At the r2SCAN+rVV10 level, AlB2N3 in Cm (+2% biaxial strain in the (001) plane, other dimensions held) shows an average nearest-neighbor distance of 1.543 Å, a shortest B nearest-neighbour distance of 1.478 Å and a d_max from B to its first coordination shell of 1.505 Å.
At the HSE06 level, SnKH in Ama2 (biaxially strained by -3% in the (001) plane, cell otherwise fixed) shows an average nearest-neighbor distance of 2.061 Å, a shortest Sn nearest-neighbour distance of 1.796 Å and a d_max from Sn to its first coordination shell of 1.796 Å.
According to PBEsol, Al₄Ag in I4/mmm (fixed CuAl₄ cell) has an average nearest-neighbor distance of 2.736 Å and a ⟨d⟩ from the Ag site to its 12 NNs of 2.763 Å.
According to r2SCAN, Cd₂BeO₃ in Imm2 (fixed BeMg₂O₃ cell) has an average nearest-neighbor distance of 1.710 Å and a ⟨d⟩ from the Cd site to its 4 NNs of 2.050 Å.
At the r2SCAN level, InAlZr₂ in I4/mmm (fixed Zr₂ZnIn cell) shows an average nearest-neighbor distance of 3.036 Å and a ⟨d⟩ from the Al site to its 12 NNs of 3.058 Å.
According to r2SCAN, V₂ZrC₂ in R3̄m (fixed TaV₂C₂ cell) has an average nearest-neighbor distance of 2.056 Å and a ⟨d⟩ from the Zr site to its 6 NNs of 2.280 Å.
According to r2SCAN, InAgHf in P6₃/mmc (fixed HfPdIn cell) has an average nearest-neighbor distance of 2.789 Å and a ⟨d⟩ from the Ag site to its 11 NNs of 2.958 Å.
According to r2SCAN+D3(BJ), PtZrSe₂Te₂ in P3m1 (+1.5% strain along the [112̄0] axis, no transverse cell relaxation) has an average nearest-neighbor distance of 2.678 Å, a shortest Se nearest-neighbour distance of 2.573 Å and a d_max from Se to its first coordination shell of 2.702 Å.